First-principles data

Task: estimate the RPBE on rescaled PBEsol geometries result for the open step along [11-2] on the (111) surface of Cu in Fm-3m (unreconstructed, one layer high, from the vicinal (465) surface with terraces 12.6 Å wide) (remark: the same calculation in r2SCAN+rVV10 missed its lab check).
Answer: step formation energy per period 457 meV and step formation energy per length 101.5 meV/Å

Q: What does LAK ΔSCF on r2SCAN geometries give for a Zn atom (neighbours O at 1.83, 1.85 and 1.91 Å; nearest metal Zn at 3.07 Å; 2.56 Å from the defect) at an O vacancy (charge +2; the missing O was bonded to 1 Ga and 3 Zn; nearest metals Zn at 2.2 Å, Ga at 2.5 Å, Zn at 2.6 Å, Zn at 2.7 Å and Zn at 3.4 Å) in amorphous In-Ga-Zn-O (In:Ga:Zn = 1:3:6) (remark: not checked against measurements; a learned potential made the glass; without the cell's charged background, about 0.2 eV higher per unit of positive charge)?
A: The core-level Zn 2p binding-energy shift (relative to its element's mean in the defect-free film) is 0.57 eV.

Task: estimate the r2SCAN ΔSCF on r2SCAN+rVV10 geometries result for a surface Co atom (bonded to 9 Co, and to S of the adsorbate; level with the adsorbate-free surface's top heavy atom) beside reacted MeSO3H (split into CH3O2S (on Co) and OH (on Co)) on uncovered (0001) face of cobalt (surface coverage 1.19 nm⁻²) (remark: its lab check passed, but had no case like this; its calibration, in a metal, may not carry over; other products may be lower; about the mean of a spin-split line).
Answer: core-level Co 2p3/2 binding energy (from the Fermi level, calibrated to one measured line) 778.32 eV

Q: What does r2SCAN + one-dimensional multiphonon theory with HSE06 coupling give for lead incorporated on the hafnium sublattice (Pb_Hf) in monoclinic HfO2 in P2_1/c, No. 14 (spin state with total moment 1 μB for defect charge -1 and 0 μB for defect charge -2) (remark: one charge is never the lowest (negative U); the host also self-traps holes; other routes probably dominate; such values missed their lab check badly, and real capture can be far faster)?
A: The direct multiphonon capture cross-section at 300 K (hole capture at charge -2) is 5.7e-21 cm².

Task: estimate the r2SCAN meta-GGA result for an interstitial Bi atom in amorphous hydrogenated silicon carbonitride, a-SiCN:H, containing 39 at.% H (q = +3, average of the lowest-energy sites of the cells) (remark: this method missed its lab check; the glass is a bond-switching model).
Answer: distance from Bi to its nearest atom 2.14 Å

Q: What does transition-state theory on rev-vdW-DF2//r2SCAN+rVV10 give for tetrakis(dimethylamido)zirconium adsorbed on a-SiO2 with an OH site density of 4.1 sites/nm² (in-plane cell area 1.45 nm², pressure of the gas 10 Pa) (remark: not checked against measurements; one patch of a glass that a learned potential made; the slab has a lower form)?
A: The log10 of the equilibrium fractional coverage by the intact molecule, ignoring reactions (250 °C) is -5.7.

Task: estimate the r2SCAN meta-GGA result for a Zn atom (bonded to 4 O; 3.96 Å from the defect) at an O vacancy (charge 0; the missing O was bonded to 1 In, 1 Ga and 2 Zn; nearest metals Ga at 1.4 Å, Zn at 1.4 Å, In at 2.5 Å, Zn at 2.7 Å and Zn at 3.4 Å) in amorphous In-Ga-Zn-O (In:Ga:Zn = 1:3:2) (remark: not checked against measurements; a learned potential made the glass; with the core hole its sign may differ).
Answer: initial-state Zn 1s binding-energy shift (relative to its element's mean in the defect-free film) 0.18 eV and initial-state Zn 1s binding-energy shift (relative to the same atom without the defect) 0.04 eV

Task: estimate the r2SCAN meta-GGA result for an O atom (neighbours Ga at 1.93 Å (which has 5 O), Zn at 2.00 Å (5 O), Zn at 2.01 Å (4 O), Zn at 2.06 Å (4 O)) in amorphous Ga-Zn oxide (Ga:Zn = 1:1) (defect-free, quenched sample 2) (remark: not checked against measurements; a learned potential made the glass).
Answer: initial-state O 1s binding-energy shift (relative to its element's mean in the defect-free film) -0.11 eV

Q: What does r2SCAN+rVV10//rev-vdW-DF2 give for C-precovered Mo(110) (8.9 C per nm²) with adsorbed MoOF (slab cell with a surface area of 1.12 nm²) (remark: the same calculation in rev-vdW-DF2 missed its lab check on clean surfaces; the surface itself rearranges; the layer rearranges into a higher form than its reference, and a lower one may exist; an adsorbed state may be short-lived; the layer has a lower arrangement that the search missed; may include a further rebuilding of the surface)?
A: The adsorption energy (negative if bound) is -6.49 eV and the change in adsorption energy from the clean surface (positive if weaker) is -0.91 eV.

Task: estimate the B2GP-PLYP-D3(BJ)//ωB97X-D3(BJ) result for the gas-phase dissociative ionization e⁻ + TiCl4(CO) → TiCl3(CO) + Cl⁺ + 2 e⁻ (remark: not checked against measurements).
Answer: thermochemical threshold energy at 0 K 16.43 eV

Task: estimate the PBEsol on r2SCAN geometries result for platinum diffusing by the vacancy mechanism in NiAl in Pm-3m, No. 221 (substituting for Al, as a complex with a vacant Al site) (remark: the same calculation in r2SCAN missed its lab check; an upper bound).
Answer: activation energy of diffusion at a fixed vacancy concentration 1.96 eV

Q: What does rev-vdW-DF2 give for AlCpCl2 adsorbed on Al-terminated RuAl(100)?
A: The zero-point energy change on adsorption is -0.02 eV, the net Bader charge on the adsorbate is -0.45 e, the work function change on adsorption (one adsorbate per 1.07 nm²) is 0.40 eV and the highest harmonic wavenumber of the adsorbate is 3122 cm-1.

Q: What does r2SCAN meta-GGA give for Nb interstitial in a-W2N (largest-void insertion with ionic relaxation, mean of the per-site values) (remark: not checked against measurements; a learned potential made the glass; the glass settled further at some sites)?
A: The solution energy (against bulk Nb) is -0.59 eV.

Task: estimate the ωB97M-V//r2SCAN+rVV10 result for SiMe3F adsorbed on hydroxylated monoclinic ZrO2(-111), with 4.5 bridging OH per nm² (coverage 0.75 per nm², reacted: split into SiC3H9 (on O) and F (on Zr), 1 Si-F bond opened) (remark: not checked against measurements; other products may be lower).
Answer: reactive adsorption energy from the gas (negative if exothermic) -1.37 eV

Task: estimate the harmonic transition-state theory on r2SCAN+rVV10//rev-vdW-DF2 result for F atom transfer from adsorbed SiF2N(CH3)2 to the Si-terminated NbSi2(10-12) surface, leaving SiFN(CH3)2* (remark: the same calculation in rev-vdW-DF2 missed its lab check on barriers).
Answer: log10 of the forward rate constant in s⁻¹ (200 °C) -0.2, log10 of the forward rate constant in s⁻¹ (300 °C) 2.1, log10 of the forward rate constant in s⁻¹ (400 °C) 3.7 and log10 of the backward rate constant in s⁻¹ (300 °C, per site at unit coverages) 6.4

Task: estimate the r2SCAN+rVV10 result for (0001)-oriented wurtzite Al0.75Y0.25N between short-circuited silicon-terminated NiSi2(111) electrodes (8 cation planes thick, ordered alloy with zigzag chains of the rarer cation, fluorite-type NiSi2 strained to fit the film, abrupt single-domain model, at the interface that the polarization points toward) (remark: not checked against measurements).
Answer: distance from the film's outermost cations to the electrode's first plane 2.11 Å, buckling of the electrode's first plane 0.12 Å, Bader charge of the nearer half of the electrode -3.76 e/nm², mean Bader charge of the film's outermost N -2.31 e and greatest height of the film's N beyond its outermost cations 0.17 Å

Task: estimate the harmonic transition-state theory on RPBE//rev-vdW-DF2 result for Br atom transfer from adsorbed SiHBr2 to the Si-terminated Mo3Si(110) surface, leaving SiHBr*.
Answer: log10 of the forward rate constant in s⁻¹ (200 °C) 13.0, log10 of the forward rate constant in s⁻¹ (300 °C) 12.9, log10 of the forward rate constant in s⁻¹ (400 °C) 12.8 and log10 of the backward rate constant in s⁻¹ (300 °C, per site at unit coverages) 10.5

Task: estimate the DD-RSH-CAM result for lanthanum incorporated on the aluminum sublattice (La_Al) in wurtzite AlN in P6_3mc, No. 186.
Answer: highest stable charge 2 e and lowest stable charge 0.00 e

Task: estimate the r2SCAN on r2SCAN+rVV10 geometries result for a surface O atom (bonded to 2 Ru, and to Mo of the adsorbate; 0.4 Å above the adsorbate-free surface's top heavy atom) beside reacted MoO2Cl2 (split into ClMoO2 (on O and Ru) and Cl (on Ru)) on O-precovered Ru(0001) (0.25 ML, hcp sites, 2×2) (surface coverage 0.99 nm⁻²) (remark: other products may be lower).
Answer: Bader charge of O (ground state) -0.97 e and Bader charge of O (with the core hole, counting its charge) -0.70 e

Q: What does PBE0-D3(BJ)//ωB97X-D3(BJ) give for the gas-phase dissociation GeMeBr3 → GeBr3 + CH3 (remark: not checked against measurements)?
A: The bond dissociation energy at 0 K is 3.07 eV.

Task: estimate the RPBE result for atomic S adsorbed on bare NiSi(010), in the setting Pnma, whose b is the shortest axis (coverage of 0.89 nm⁻²) (remark: the thin slab distorts; the surface is metastable, as it has a lower form; a bond of the surface opens).
Answer: shortest bond from adsorbate S to surface Si 2.25 Å

Task: estimate the r2SCAN meta-GGA result for a single added Ru atom in borophosphosilicate glass of composition B:P:Si = 3:2:14 (charge: +1, configurational average over supercells) (remark: not checked against measurements; the glass is a bond-switching model).
Answer: barrier to migrate 10 Å from its lowest site 1.43 eV

Q: What does HSE06 on r2SCAN+rVV10 geometries give for an AbC-AbC-stacked parallel SnSe2 bilayer (stacking listed bottom to top, anions in uppercase) (remark: not checked against measurements)?
A: The valence band maximum relative to the vacuum above (at 0.29 of the way from Γ to M) is -6.495 eV, the share of the valence band maximum on layer 1 from the bottom is 50 %, the share of the valence band maximum on layer 2 from the bottom is 50 %, the conduction band minimum relative to the vacuum above (at M) is -5.145 eV, the share of the conduction band minimum on layer 1 from the bottom is 50 % and the share of the conduction band minimum on layer 2 from the bottom is 50 %.

Task: estimate the LAK on r2SCAN geometries result for an O atom (bonded to 3 In and 1 Ga; 2.96 Å from the defect) at interstitial H (charge +1; as a hydroxyl; nearest metals Ga at 2.3 Å, Ga at 2.3 Å, Zn at 2.5 Å, In at 2.9 Å and In at 3.0 Å) in low-density a-InGaZnO4 (ρ = 5.53 g/cm³) (remark: such values missed their lab check; a learned potential made the glass; includes a lasting rearrangement of the glass).
Answer: quadrupole coupling C_Q of ¹⁷O -3.15 MHz